DFT results

Task: estimate the r2SCAN+rVV10 result for Si2Cl6(ads) on clean Cu(111) (not dissociated, surface concentration 1.14E14 cm-2) (remark: at best metastable, as a reacted form is lower in r2SCAN+rVV10).
Answer: shortest non-bonded adsorbate Cl to surface Cu distance 3.11 angstrom, largest change in Si-Si bond length on adsorption 0.035 angstrom and largest change in Si–Cl bond distance upon adsorption 0.008 angstrom